First-principles data

[HISS+SOC] tetragonal intermetallic V2WRh(110) surface (P4/mmm), film thickness 8.6 Å (remark: doubtful: it includes the strain energy of another functional's geometry): surface energy = 2.8 J m-2
[PBEsol+SOC] tetragonal intermetallic VPd2Cu(110) surface (P4/mmm), film thickness 3.8 Å (remark: doubtful: it includes the strain energy of another functional's geometry): surface energy = 2.2 J m-2
[PBEsol] tetragonal cerium cobalt antimonide CeCoSb2(101) surface (P4/nmm), film thickness 11.8 Å: surface energy = 0.9 J m-2
[BEEF-vdW] La2WN4 (Fddd), (001) surface, 6.6 Å film (remark: doubtful: it includes the strain energy of another functional's geometry): surface energy = 1.0 J m-2
[SevenNet-l3i5 (machine-learned potential)] orthorhombic YbBr2 (ytterbium(II) bromide) (Pnnm), (001) slab, film thickness 10.6 Å (remark: doubtful): surface energy = 0.4 J m-2
[PBEsol] tetragonal intermetallic AgCu5Zn4(110) surface (P4/mmm), film thickness 8.3 Å (remark: doubtful: the cells may differ in a second way, such as a distortion that only some of them made, so their differences needn't come from the stated change): surface energy = 1.3 J m-2
[EAM (force field)] tetragonal intermetallic AgCu(100) surface (P4/nmm), film thickness 4.3 Å: surface energy = 1.2 J m-2
[HSE03] tetragonal intermetallic Ta4MoCr(110) surface (P4/mmm), film thickness 11.2 Å (remark: doubtful: it includes the strain energy of another functional's geometry): surface energy = 2.7 J m-2
[PBEsol] orthorhombic BaZrF6 (barium hexafluorozirconate) (Cmme), (110) slab, film thickness 12.6 Å: surface energy = 0.3 J m-2
[r2SCAN] monoclinic intermetallic Fe2Ir(110) surface (C2/m), film thickness 10.5 Å: surface energy = 2.8 J m-2
[MACE-MPA-0 (machine-learned potential)] BaPdSbO6 (P312), (11-20) surface, 5.3 Å film: surface energy = 0.8 J m-2
[HISS+SOC] Al3B2P4As (Cm), (010) surface, 5.3 Å film (remark: doubtful: it includes the strain energy of another functional's geometry): surface energy = 1.1 J m-2
[LDA] orthorhombic potassium thallium bromide K2TlBr3(010) surface (Immm), film thickness 16.3 Å (remark: doubtful: it includes the strain energy of another functional's geometry): surface energy = 0.2 J m-2
[HSE03] Sc4Pd2NiZn (R-3m), (11-20) surface, 4.6 Å film (remark: doubtful: it includes the strain energy of another functional's geometry): surface energy = 1.2 J m-2
[TM] tetragonal intermetallic Sc2GaSn3(001) surface (I4_1/amd), film thickness 15.1 Å (remark: doubtful: it includes the strain energy of another functional's geometry): surface energy = 1.2 J m-2
[GAM] hexagonal intermetallic Mg3Rh2NiIn3(10-10) surface (P-62m), film thickness 13.1 Å (remark: doubtful: it includes the strain energy of another functional's geometry): surface energy = 1.3 J m-2